First-principles data

orthorhombic Cu2BaTe2(010) surface in Pnma, No. 62, 6.6 Å thick film / DFT-r2SCAN / surface energy 0.47 J m-2
orthorhombic NiCoTi2 in Amm2, No. 38 / HSEsol (remark: doubtful: it includes the strain energy of another functional's geometry) / TiCo–TiNi mixing energy (Cmcm endmembers as reference) 25.43 meV/atom
cubic barium fluoride(110) surface in Fm-3m, No. 225, 10.9 Å thick film / DFT-r2SCAN / calculated minimum direct band gap 6.347 eV [observed: bulk BaF2 (fluorite, Fm-3m): smallest direct gap = 11.0 eV (single crystal, Γ15-Γ1 interband transition, above exciton peak, reflection spectra)]
chalcopyrite cadmium tin arsenide in I-42d, No. 122, Li substituting for Cd (Li(Cd)), 1 out of 8 / DFT-PBEsol (remark: doubtful) / ΔE_sub -0.11 eV
tetragonal Pd2Ti in I4/mmm, No. 139 / DFT-r2SCAN / average DOS within approximately ±0.4 eV of the Fermi level 0.590 states/eV per atom
monoclinic NbTaPtTe6 in Cm, No. 8 / DFT-HSE06 (remark: doubtful: it includes the strain energy of another functional's geometry) / PtNb2Te6–PtTa2Te6 mixing energy (C2/m endmembers as reference) 0.093 meV/atom
orthorhombic LiKBr2(010) surface in Cmcm, No. 63, 14.5 Å thick film / DFT-HSE06 / conduction band minimum below the vacuum level 2.19 eV
chalcopyrite copper gallium telluride, Pb substituting for Cu (Pb(Cu)), 1 out of 8 / DFT-r2SCAN / unit-cell edge length a 6.137 Å / lattice parameter c 12.23 Å / average distance from the impurity site to the 4 nearest atoms 3.049 Å / relative variation of the volume per atom 5.294 %
PtCuAl6 in Pmmm, Au substituting for Pt, 25% Au / OFR2 (remark: doubtful: the k-mesh, or the interpolation on it, may be too coarse) / average DOS within approximately ±0.4 eV of the Fermi level 0.357 states/eV per atom
Sc3Hf3Ti2N8 in R-3m / DFT-r2SCAN / mean atomic volume 11.0 Å³/atom
monoclinic Sn5SSe4(100) surface in C2/m, No. 12, 12.1 Å thick film / DFT-r2SCAN / mean distance to the closest neighbouring atom 2.734 Å / vertical distance between the film's topmost and bottommost nuclei 11.83 Å / minimum interatomic distance 2.624 Å
BiSBr in P21/m, sheet, 1 layer / HSE06+D3 / mean distance to the closest neighbouring atom 2.770 Å / separation of the outermost nuclei along the surface normal 3.561 Å / unit-cell edge length a 4.081 Å / cell length b 7.213 Å
monoclinic Mo2V4SrBaO16 in C2/m, No. 12 / DFT-r2SCAN / total magnetic moment per atom 0.17 μB per atom
trigonal NiPt3Co2 in P-3, No. 147, neutral vacancy on the Ni sublattice (V(Ni)), 36-atom supercell, referenced to the pure elements / SevenNet-l3i5 (machine-learned potential) / E_form 0.61 eV
BiCdBaF, (100)-oriented film, ca. 9 Å thick, in the ordered crystal's own setting / DFT-PBEsol / VBM depth below vacuum 2.95 eV
orthorhombic Al7Mn8As in Cmmm, No. 65, pair in the middle configuration / HISS (remark: doubtful: it includes the strain energy of another functional's geometry) / pair interaction energy (negative = attractive) 0.031 eV
monoclinic NiIrCa in C2/m, No. 12, neutral Ir-on-Ni antisite (Ir(Ni)), 36-atom supercell, referenced to the pure elements / DFT-r2SCAN / E_form -0.54 eV
BaSr2CaSb2O in I4mm / MACE-MPA-0 (machine-learned potential) / mean atomic volume 31.4 Å³/atom
rhombohedral FeLa2LiO6 in R-3, No. 148, Mo substituting for Fe (Mo(Fe)), 1 out of 4 / DFT-HSE06 (remark: not the ground state; doubtful) / calculated largest gap near EF 1.464 eV
orthorhombic europium(II) iodide (EuI2) in Pbca, No. 61, (001) surface, 8.1 Å thick film / HSEsol / conduction band minimum below the vacuum level 1.76 eV
L12 MnNi3 in Pm-3m, Ga substituting for Ni, 1 in 24 / SevenNet-0 (machine-learned potential) / ΔE_sub -0.44 eV
orthorhombic InAg2Sr5 in Fmmm, No. 69, neutral vacancy on the Sr sublattice (V(Sr)) (4-fold site), 32-atom supercell, referenced to the pure elements / DFT-HSE06 (remark: doubtful: it includes the strain energy of another functional's geometry) / E_form 0.74 eV
tetragonal AgMg2Ca3 in P4/mmm, No. 123, In substituting for Mg (In(Mg)), 1 out of 8 / DFT-HSE06 / average DOS within approximately ±0.4 eV of the Fermi level 0.615 states/eV per atom
orthorhombic Zn2NiPt6 in Fmmm, No. 69 / DFT-PBEsol / unit-cell edge length a 3.867 Å / cell length b 11.19 Å / lattice parameter c 11.68 Å / crystal density 17.88 g/cm^3 / mean distance to the closest neighbouring atom 2.619 Å / minimum interatomic distance 2.607 Å